{"compound": "oxygen interstitial (O_i) in a-In-Ga-Zn-O with In:Ga:Zn = 2:3:1", "system": "site that forms a peroxide in charge state 0, with O–In bond lengths of 2.16 and 2.26 Å for one O and 2.16 and 2.24 Å for the other, EF at the CBM, referenced to ½O2", "method": "HSE06 (relaxed in HSE06)", "remark": "a learned potential made the glass; not checked against measurements, and a related check on crystals missed; one site in one model; the glass itself moved as HSE06 relaxed it", "charged-state formation energy (q = 0) [eV]": 1.11, "charged-state formation energy (q = -1) [eV]": -0.24, "charged-state formation energy (q = -2) [eV]": -1.77}
{"compound": "aqueous cleavage of the Si-O bond of Si(OH)3-OSO2OH (a cluster model of SiO2 in sulfuric acid) by acid hydrolysis with H3O⁺", "system": "3 additional explicit H₂O, etchant at 1 mol L⁻¹, associative reaction path", "method": "ωB97M-V/C-PCM//B3LYP-D4", "remark": "this method missed its lab check; probably too high, as the hydronium must stay beside the bond", "Gibbs free energy of association of the separated reactants into the reactant complex at 25 °C [kJ mol⁻¹]": 25.4, "free energy of the Si–O bond-forming transition state TS1 relative to the isolated reactants at 25 °C [kJ mol⁻¹]": 48.0, "Gibbs energy of the addition intermediate at 25 °C measured from the isolated reactants [kJ mol⁻¹]": 49.3, "free energy of the second transition state (Si–O bond breaking and hydrogen transfer) with respect to the isolated reactants at 25 °C [kJ mol⁻¹]": 47.7, "relative free energy of the product complex (PC) at 25 °C, with the sum of the isolated reactants set to zero [kJ mol⁻¹]": 18.3}
{"compound": "SiBr2N(CH3)2(ads) → N(CH3)2(ads) + SiBr2(ads) on ZrSi2(021) (Si termination, axis order c < a < b)", "method": "harmonic transition-state theory on optB88-vdW//rev-vdW-DF2", "remark": "the same calculation in rev-vdW-DF2 missed its lab check on barriers", "log₁₀ of the forward rate constant kf (s⁻¹) at 200 °C": 6.8, "log₁₀ of the forward rate constant kf (s⁻¹) at 300 °C": 7.7, "log₁₀ of the forward rate constant kf (s⁻¹) at 400 °C": 8.4, "log10 of the reverse rate coefficient in s⁻¹ per surface site at 300 °C, for unit coverages of the reacting species": 4.1}
{"compound": "amorphous HfO2 with 6.7×10¹⁴ OH/cm²", "system": "inhibitor layer of 3-hexyne (bound by hexyne + H* → C6H11*), surface cell area 1.19 nm²", "method": "ωB97M-V//r2SCAN+rVV10", "remark": "r2SCAN+rVV10 missed its lab check on layers' densities and losses; one patch of a glass that a learned potential made; this layer may not form", "full-layer coverage, until sites run out or further molecules gain over 0.5 eV less than the first [molecules per nm²]": 2.5}
{"compound": "shorted MIM structure with TiN(001) plates and a (001)-oriented P4mm BaTiO3 insulator", "system": "17 cation planes thick, ending in BaO, rock-salt TiN strained to fit the film, abrupt single-domain model", "method": "r2SCAN+rVV10", "remark": "not checked against measurements; the electrode is strained by up to 6.1%; carriers spilled into the film in r2SCAN+rVV10, so barriers and fields reflect a pinned band edge, not the interface", "polarization perpendicular to the film for the geometry of its central layers, taken at zero electric field [μC/cm2]": 36.9, "displacement field D in the middle of the film [μC/cm2]": 37.7}
{"compound": "bond-breaking step that turns adsorbed CH3 into adsorbed CH2 plus hydrogen adatom on N/Ti-terminated TiN(100)", "method": "harmonic transition-state theory on rev-vdW-DF2", "remark": "this method missed its lab check on barriers; a much lower path may exist", "log₁₀ of the forward rate constant kf (s⁻¹) at 200 °C": -9.0, "log₁₀ of the forward rate constant kf (s⁻¹) at 300 °C": -5.3, "log₁₀ of the forward rate constant kf (s⁻¹) at 400 °C": -2.8, "log10 of the reverse rate coefficient in s⁻¹ per surface site at 300 °C, for unit coverages of the reacting species": 8.1}
{"compound": "Cu2O(100) with a bridging OH density of 5.6 nm⁻², as a model of the native oxide on Cu", "system": "reaction [C2H5O]* + HfCl4 → Cl* + [C2H5O]HfCl3 at a full inhibitor layer of ethanol (bound by EtOH + OH* → C2H5O* + H2O; 5.6 per nm²), less one molecule per cell,, surface cell area 1.43 nm²", "method": "optB88-vdW//r2SCAN+rVV10", "remark": "not checked against measurements; in the adsorbed product the ligand only bridges to the surface; other bonds change too", "ΔEr for forming the adsorbed products from the non-interacting reactants [eV]": -0.62}
{"compound": "gaseous AlOBr", "system": "name: bromooxoaluminium", "method": "ωB97M-V//ωB97X-D3(BJ)", "Al 3s character of the excess-electron orbital in the relaxed anion [%]": 42, "O 2p character of the excess-electron orbital in the relaxed anion [%]": 19, "Al 3p character of the excess-electron orbital in the relaxed anion [%]": 16, "Br 4p character of the excess-electron orbital in the relaxed anion [%]": 13, "added-electron orbital character not attributable to occupied free-atom shells (geometry-optimized anion) [%]": 9, "RMS orbital radius of the additional electron in the relaxed negative ion [Å]": 2.1}
{"compound": "an N vacancy near the interface of Si4O5N2 on Si(001)", "system": "3.7 Å into the amorphous Si4O5N2 from interface 2, at a site bonded to 3 Si", "method": "HSE06", "remark": "one site in one model", "net spin polarization N↑ − N↓ in charge state -1 [Bohr magnetons]": 0.00, "minimum Si–Si distance across the vacancy (q = -1) [Å]": 2.38}
{"compound": "short-circuited Pt/PbTiO3/Pt heterostructure (tetragonal P4mm film, all layers (001)-oriented)", "system": "17 cation planes thick, ending in TiO2, fcc Pt strained to fit the film, abrupt single-domain model, with Zr in place of all the outermost cations at its top interface, polarized away from the top interface, planes counted from the interface that the polarization points away from", "method": "r2SCAN+rVV10", "remark": "not checked against measurements", "out-of-plane polar offset Δz(cation–anion) at cation plane 7 [Å]": 0.35, "out-of-plane polar offset Δz(cation–anion) at cation plane 8 [Å]": 0.48, "out-of-plane polar offset Δz(cation–anion) at cation plane 9 [Å]": 0.35, "out-of-plane polar offset Δz(cation–anion) at cation plane 10 [Å]": 0.48, "out-of-plane polar offset Δz(cation–anion) at cation plane 11 [Å]": 0.35, "out-of-plane polar offset Δz(cation–anion) at cation plane 12 [Å]": 0.48}
{"compound": "layered hexagonal phase of GaN with an erbium cation fraction of 25%, constrained to stay flat", "system": "0 GPa, Ga36Er12N48 quasirandom supercell, single configuration", "method": "LDA", "remark": "not checked against measurements", "ΔE relative to wurtzite [meV per formula unit]": 293.0}
{"compound": "zinc-blende GaP", "space_group": "F-43m", "system": "N on P's site next to interstitial H, in its lowest form at each charge", "method": "r2SCAN", "remark": "not checked against measurements", "lowest principal value of the elastic dipole tensor for q = +1, EF = E_VBM (positive = expansive) [eV]": -6.1, "elastic dipole P_mid (intermediate eigenvalue, positive for outward expansion of the crystal), charge +1, EF = VBM [eV]": -6.1, "P_max(q = +1, EF = E_VBM), largest eigenvalue of the elastic dipole tensor (positive = expansion) [eV]": 4.7}